Computed values

Hf4Ta2N5 in R-3m by r2SCAN => ρ_calc 14.32 g/cm³, crystal binding energy relative to isolated atoms 7.54 eV per atom, density of states at the Fermi energy 0.36 per eV per atom